{"formula": "Au2TeY2", "sg": "P-6m2", "xc": "PBEsol", "minimum optical phonon frequency ω_min at the Γ point (imaginary modes negative) [1/cm]": 42.02}